Simulation summary

- monoclinic HfZrS4 [C2/m, #12], -1% (100) biaxial strain: PBE+D3(BJ) calculated band gap 0.67 eV
- tetragonal Ba3Pb2 [P43212, #96], in the unit cell of Ba3Sn2: LDA calculated band gap 0.45 eV
- W2S3Se [P3m1], +1% biaxial strain in the (0001) plane: HSE06@PBE calculated band gap 1.26 eV
- K2AuPCl6 [Fm-3m]: r2SCAN calculated band gap 0.00 eV
- TaW7 [P2/m]: revTPSS calculated band gap 0.00 eV
- In4Ga3P6As [Cm], +1.12% shear strain between [010] and [100]: r2SCAN calculated band gap 1.19 eV
- CdSnO2 [P4mm]: HSE06@PBE calculated band gap 0.99 eV
- tetragonal Sr2PtTeO6 [I4/m, #87], in the unit cell of Sr2NiTeO6: PW91+U calculated band gap 0.00 eV
- rhombohedral SbGaS3 [R3c, #161], at a pressure of 0.5 GPa: HSE06@PBE calculated band gap 1.21 eV
- monoclinic W2HfSnTe8 [C2/m, #12]: LDA calculated band gap 0.00 eV
- ice VIII (water), +5.4% shear, axes [110] and [001]: r2SCAN+D4 calculated band gap 6.01 eV [observed: unstrained H2O (ice, P63/mmc): optical gap = 7.4 eV (ultraviolet absorption edge)]
- rhombohedral ZnGeTi2O6 [R3, #146]: r2SCANh calculated band gap 2.42 eV
- tetragonal ZrTa2Nb2N5 [I4/mmm, #139]: PBE calculated band gap 0.00 eV
- HfTaAlC [P-3m1], P-3m1 order with 17% unlike pairs: PBEsol calculated band gap 0.00 eV
- Ta2O5 [Pbam]: PBE0 calculated band gap 5.20 eV [observed: Ta2O5 (phase not stated): band gap = 3.9 eV]
- tetragonal lead zirconium oxide [P4mm, #99]: HSE06 calculated band gap 3.19 eV